Calculated properties

With HSE, we obtain for the (11-20) surface plane of TiCrC (space group #160) (7.4 Å film) (remark: doubtful: it includes the strain energy of another functional's geometry) an E_surf of 2.9 J m-2.

With sX-LDA, we obtain for MgZrRhIn (space group F-43m) a theoretical electronic band gap of 0.4 eV.

With BEEF-vdW, we obtain for the point defect Au_Cu in L12 Cu3Zn (1 in 24) (remark: doubtful: it includes the strain energy of another functional's geometry) a substitution energy of -0.1 eV.

With MS0, we obtain for MgHfRhGa (space group #216) (remark: doubtful: the k-mesh, or the interpolation on it, may be too coarse) a R at 589 nm of 40.04 %, an index of refraction n for 589 nm light of 3.165 and an imaginary part of the refractive index at 589 nm of 1.941.